| Crystal | Symmetry | Case | Functional | Remark | Result |
|---|---|---|---|---|---|
| monoclinic HfO2 | P21/c | Mg on Hf's site next to Ta on Hf's site, charge -2, spin 1/2, about C1 symmetry, nucleus: Ta with 7 O at 1.98 to 2.25 Å, part of the defect and with the most spin | PBEsol on HSE06 geometries | - | site spin magnetisation (Voronoi-cell integration) 0.534 electrons |
| amorphous SiO2 with 4.1 F per nm² | - | Hf atom (bonded to 4 N, and to O of the surface) of intact adsorbed Hf(NEtMe)4, coverage 0.69 per nm² | HSE06 ΔSCF on r2SCAN+rVV10 geometries | its lab check passed, but had no case like this; one small patch, and a learned potential made the glass; the surface is metastable, as it has a lower form; its calibration, in a metal, may not carry over; less sure for a transition metal in a compound | EB(Hf 4f7/2) (adsorbate-free surface E_vac = 0, calibrated to one experimental line) 21.25 eV |
| β-silicon nitride | - | complex formed by an interstitial H atom and a Si-on-N antisite, nitrogen site having 3 silicon neighbours, mean distance 1.74 Å, excess of spin-up over spin-down worth 1 μB at charge -1 and 0 μB at charge -2, charge -2 relaxed to a metastable form | DD-r2SCAN | one charge is never the lowest (negative U); the pair isn't bound at some charges; such values missed their lab check | Franck–Condon relaxation energy in charge state -1 after a vertical transition from charge state -2 1.09 eV; Huang–Rhys factor S for relaxation in charge state -1 from the geometry of charge state -2 28; ħΩ (charge -1, -1/-2 configuration coordinate) 34 meV; Franck–Condon relaxation energy in charge state -2 after a vertical transition from charge state -1 1.09 eV; Huang–Rhys factor S for relaxation in charge state -2 from the geometry of charge state -1 27; ħΩ (charge -2, -1/-2 configuration coordinate) 35 meV |